Simulation summary

[HSE] orthorhombic Mg6FeVO8 (space group Cmmm): sizes of the largest moments within atomic spheres (Fe) = 3.44 μB, sizes of the largest moments within atomic spheres (V) = 2.20 μB
[r2SCAN+rVV10] trigonal KNpSnBr6 (space group P-31c): volume = 37.3 Å³ per atom
[r2SCAN+rVV10] Y4Se5S (space group C2/m): mean Bader charge (Y) = 1.97 e, mean Bader charge (Se) = -1.28 e, mean Bader charge (S) = -1.48 e
[r²SCAN] YPdAg (space group Cmcm): wavelength (dip in reflectance) = 460 nm, reflectance (dip in reflectance) = 33 %
[r²SCAN] monoclinic PdGa2Al8 (space group C2/m): formation energy = -0.10 eV per atom
[r²SCAN] tetragonal NbMnIr2 (space group P4/mmm): electrons per atom (filled shells, Nb 4d) = 4.2, band centre from the Fermi level (filled shells, Nb 4d) = -3.69 eV, electrons per atom (filled shells, Mn 3d) = 5.6, band centre from the Fermi level (filled shells, Mn 3d) = -2.83 eV, electrons per atom (filled shells, Ir 5d) = 8.0, band centre from the Fermi level (filled shells, Ir 5d) = -3.53 eV
[r²SCAN] tetragonal Y2AuZn (space group P4/mmm): electrons per atom (filled shells, Y 4d) = 2.3, band centre from the Fermi level (filled shells, Y 4d) = -2.20 eV, electrons per atom (filled shells, Au 5d) = 9.6, band centre from the Fermi level (filled shells, Au 5d) = -5.14 eV, electrons per atom (filled shells, Zn 3d) = 9.9, band centre from the Fermi level (filled shells, Zn 3d) = -7.27 eV
[r²SCAN] TaCr2 (space group Fd-3m): interband ε2 (3 eV) = 20, interband ε2 (5 eV) = 11
[r2SCAN+rVV10] monoclinic C15H14N4O (space group P2_1): field gradient Vzz (O) = 17.2 ×10²¹ V/m², field gradient's asymmetry (O) = 0.70, quadrupole coupling size (O) = 10.7 MHz, highest NQR line (O) = 2.96 MHz
[r2SCAN+rVV10 shifted to the HSE06 gap] monoclinic C10H18CoN2O8 (space group P2_1/c): onset of direct absorption at 1 per μm = 4.33 eV, calculated onset above band gap = 0.33 eV, onset of direct absorption at 10 per μm = 5.28 eV, direct absorption at 589 nm = 0.00 per μm, efficiency of an ideal solar cell 0.5 μm thick by direct absorption = 0.0 %
[r2SCAN+U+rVV10] CsAg2MoCl8 (space group P-1): mean Bader charge (Cs) = 0.89 e, mean Bader charge (Ag) = 0.73 e, mean Bader charge (Mo) = 2.00 e, mean Bader charge (Cl) = -0.54 e
[r²SCAN] monoclinic Ca3Pd3Ga8 (space group C2/m): states at the Fermi level per eV per atom of its element (Ca 3d) = 0.25, states at the Fermi level per eV per atom of its element (Pd 4d) = 0.17, states at the Fermi level per eV per atom of its element (Ga 4s) = 0.046, states at the Fermi level per eV per atom of its element (Ga 4p) = 0.28